Calculated properties

crystal	symmetry	system	functional	remark	result
elementary step cyclo[CCH(O)CH2CH2CHCHCH2CH2]* + O* -> cyclo[CCH(O)CH2CH2CCHCH2CH2]* + OH* on the Ir(111) surface	-	-	harmonic transition-state theory on optB88-vdW//rev-vdW-DF2	the same calculation in rev-vdW-DF2 missed its lab check on barriers	log₁₀(k_1/s⁻¹), forward step, per site with θ = 1 for each adsorbed reactant, T = 200 °C 0.1; log₁₀(k_1/s⁻¹), forward step, per site with θ = 1 for each adsorbed reactant, T = 300 °C 2.4; log₁₀(k_1/s⁻¹), forward step, per site with θ = 1 for each adsorbed reactant, T = 400 °C 4.1; log10 of the reverse rate constant in s⁻¹ at 300 °C, per site at unit coverages -0.3
Al2Ca	Fd-3m	calcium vacancy	PBEsol + dilute-defect thermodynamics	the same calculation in r2SCAN missed its lab check on diffusion in compounds	apparent defect formation energy at 300 °C, stoichiometric composition 1.68 eV; E_f^eff (300 °C, 0.2 at.% excess Al) 0.79 eV; E_f^eff (300 °C, 0.2 at.% excess Ca) 2.77 eV
free-standing (101) slab of tetragonal (P42/nmc) HfO2 with 6 cation layers	-	indexed on a 3.6 × 3.6 × 5.2 Å cell, bare, doped with 1 Y for Hf and 1 interstitial H per 45 Å² cell, dopants in the second cation layer	one-shot HSE06 on r2SCAN+rVV10 orbitals and geometries	the same calculation in r2SCAN+rVV10 missed its lab check; the doped film is only metastable; the doped film is only metastable with the dopants in the middle	ΔE_seg of Y from the middle of the slab (favorable if < 0) -0.729 eV per Y
aqueous oxidation of the Si-H bond of Si(SiH3)(CH3)(OH)-H (a cluster model of silicon with carbon) by H2O2	-	microsolvated by 3 additional H2O, c(etchant) = 1 mol/L, oxidation in multiple steps	ωB97M-V/SMD//B3LYP-D4	this method missed its lab check; the change with temperature is unreliable	Gibbs energy of activation at 80 °C taken as the largest increase from the reactants or any preceding minimum 132.4 kJ mol⁻¹; log10(k_Eyring/s⁻¹) per bond at 80 °C with 1 mol/L etchant -6.7
Ta2Si	I4/mcm	-	r2SCAN + Boltzmann transport with electron-phonon scattering	this method missed its lab check on Hall coefficients for a constant mean free path	initial slope dρ_H/dB of the ordinary Hall resistivity for B ∥ a at 295 K (negative if electron-like) -3.30 ×10⁻¹⁰ m³/C; ordinary Hall coefficient R_0 in the low-field limit (T = 295 K, H ∥ c, negative for electrons) -10.2 ×10⁻¹⁰ m³/C; direction-averaged ordinary low-field Hall coefficient R_H at 295 K (negative for electrons) -5.59 ×10⁻¹⁰ m³/C; phonon-limited Hall mobility at 295 K from direction-averaged transport coefficients 15 cm²/(V s)
dissociative ionization of gaseous IrH(CO)2 into Ir(CO)2 + H⁺ + 2 e⁻ by electron impact	-	-	ωB97M-V//ωB97X-D3(BJ)	not checked against measurements; includes a large, rough spin-orbit shift	thermochemical reaction threshold ΔE(0 K) 16.11 eV
Σ31 (651)[-111] symmetric tilt grain boundary in bcc Mo	-	-	r2SCAN	-	largest interstitial site radius, taken to the nearest atomic centre rather than the atom's surface 2.06 Å
interstitial chlorine in amorphous gallium zinc oxide (Ga:Zn = 1:1)	-	three-coordinate chloride site when q = -1, r(Zn–Cl) = 2.39, 2.46 and 2.75 Å, E_C − E_F = 0, ½Cl2 reference state	DD-PBE0	a learned potential made the glass; not checked against measurements; one site in one model	energy required to form the defect in charge state -1 -1.35 eV
CHCHCHCHCH* dissociation into CHCHCCHCH* and H* on the Si-terminated C49-TiSi2(021) surface (a < c < b)	-	-	rev-vdW-DF2	this method missed its lab check; the barrier may be too low, as DFT didn't follow the whole path	transition-state energy relative to the adsorbed reactant 0.25 eV
4L-MoSe2 in the AbA-BcB-CbC-BcB configuration	-	stacking notation starts at the bottom, capitals mark anions	LDA	not checked against measurements	in-plane lattice constant held at the single-layer value 3.244 Å; electrostatic potential difference (vacuum above minus vacuum below) -69.4 mV; P_2D (out of plane, positive upward) -0.614 pC/m
hydroxylated α-cristobalite SiO2(101) (single silanols, 4.9 OH/nm²)	-	band of the symmetric N-C stretch of CH3 bonded to N (mixed with the rock of CH3 bonded to N; one mode per cell) at the reacting site after the step O-H* + Mo(NtBu)2(NMe2)2 → O-Mo(NtBu)2(NMe2)* + HNMe2, slab model with a cell area of 1.6 nm²	PBEsol	the product may have lower forms	mean length of the bonds involved in the stretch 1.449 Å
a-SiOCN containing 11 at.% H (Si40O40N18C10H14 cell)	-	one Xe atom, diffusion bottleneck of a single cell, in an Si7N2O5 ring, centered 1.79 Å from the closest atom of the guest-free glass, closest contact d(Xe–O) = 2.66 Å	transition-state theory on r2SCAN+rVV10	not checked against measurements; the glass is a bond-switching model; uncertain by an order of magnitude or more; a real film may be far more permeable	log10 permeability coefficient (mol m⁻¹ s⁻¹ Pa⁻¹) for that cell at 200 °C, dilute gas -65.1; log10 permeability coefficient (mol m⁻¹ s⁻¹ Pa⁻¹) for that cell at 400 °C, dilute gas -50.1
amorphous InGaZnO4 with a low mass density of 5.24 g cm⁻³	-	Zn atom (bonded to 4 O at 1.94 to 2.04 Å), defect-free, melt-quenched sample 2	LAK on r2SCAN geometries	such values missed their lab check; a learned potential made the glass; the sign means little, as η is near 1	⁶⁷Zn quadrupolar coupling constant C_Q -13.6 MHz
gallium(III) arsenide (GaAs)	F-43m	H in an interstitial site at the intrinsic (111) stacking fault, q = +1, with respect to the lowest-energy bulk site on the polar fault's low-energy side	PBEsol on rescaled r2SCAN geometries (VASP)	not checked against measurements; uncertain by about 0.005 eV from the potential step across the fault	relative defect energy ΔE at a site neighbouring 1 As, 1.7 Å from the fault mid-plane on the cation-face side -0.054 eV
bare TiN(100)	-	reaction SiMe3(NEt2) → C7H18NSi* + H* (by C-H scission, on the surface's metal atoms; SiMe3(NEt2) = (diethylamino)trimethylsilane), 1.16 nm² cell	RPBE//r2SCAN+rVV10	r2SCAN+rVV10 missed its lab check on barriers	ΔE‡ (from the adsorbed state) 1.80 eV; E_TS relative to the separated reactants 2.68 eV
zirconium diphosphide (ZrP2)	Pnma	r2SCAN-relaxed structure, b < a < c	PBEsol	-	areal ballistic conductance for transport normal to the (001) plane 0.0880 ×10¹⁵ S/m²; areal ballistic conductance for transport normal to the (100) plane 0.170 ×10¹⁵ S/m²; areal ballistic conductance for transport normal to the (010) plane 0.132 ×10¹⁵ S/m²; areal ballistic conductance for transport normal to the (110) plane 0.145 ×10¹⁵ S/m²; areal ballistic conductance for transport normal to the (101) plane 0.151 ×10¹⁵ S/m²; areal ballistic conductance for transport normal to the (011) plane 0.130 ×10¹⁵ S/m²
substrate-free ZrO2 film with a thickness of 6 cation layers, cut parallel to the (010) plane of the polar Pca21 crystal	-	uncapped slab with 1×2 periodicity, polar axis ∥ c	r2SCAN+rVV10	not checked against measurements	surface energy per unit area (mean of both faces) 2.1 J/m2; excess energy over the monoclinic bulk crystal (space group P21/c) 613.6 meV per cation; total energy of the corresponding bulk phase relative to the bulk m-phase (P21/c) 34.8 meV per cation; magnitude of the vacuum potential step across the slab 0.71 eV
an isolated pair of neutral Sn and I atoms	-	lowest electronic state found, relative to the separate atoms	scalar-relativistic PBE0	not checked against measurements	interaction energy ΔE_int at 2.4 Å -2.418 eV
reaction Ni(acac)* → Ni(CH3C(O)CHC(CH2)O)* + H* on Ni/Si-terminated NiSi(111)	-	acac: acetylacetonate	RPBE//rev-vdW-DF2	this method puts whole depositions too far uphill	reaction energy at infinite separation of the adsorbed species -0.11 eV
bare Cu(111)	-	C atom (bonded to H, 2 C and Co; one of 5 alike) of intact adsorbed CoCp(CO)2, coverage 1.14 per nm²	RPBE ΔSCF on r2SCAN+rVV10 geometries	not checked against measurements	core-level C 1s binding-energy shift (relative to C bonded to H, 2 C and Co in gaseous CoCp(CO)2, after adding the adsorbate-free surface's work function) -1.72 eV
tetragonal (P42/nmc) Hf0.5Zr0.5O2 with Sn on 12.5% of the cation sites	-	stress-free, one quasi-random Hf14Zr14Sn4O64 cell	PBEsol	not checked against measurements	ε_∞ (mean) 5.29
the gas-phase dissociation MoMe2 → MoMe + CH3	-	-	PBE0-D3(BJ)//ωB97X-D3(BJ)	not checked against measurements	bond cleavage energy at 0 K 2.28 eV
gaseous TeMe2	-	name: dimethyltellurium	B2GP-PLYP-D3(BJ)//ωB97X-D3(BJ)	not checked against measurements; the ion is at best metastable	adiabatic electron affinity E_ea -0.49 eV; vertical detachment energy of the anion 0.30 eV
substrate-free Hf0.5Zr0.5O2 film with a thickness of 8 cation layers, cut parallel to the (101) plane of the polar Pca21 crystal	-	polar axis c, Hf and Zr in alternate planes, at -3% biaxial strain, with 1 × (OH⁻ added on the positive face and H⁺ added on the negative face) per 35 Å² cell	PBEsol on r2SCAN+rVV10 geometries	not checked against measurements; sensitive to the arrangement of H	vacuum level difference between the polar faces (positive minus negative) -0.02 eV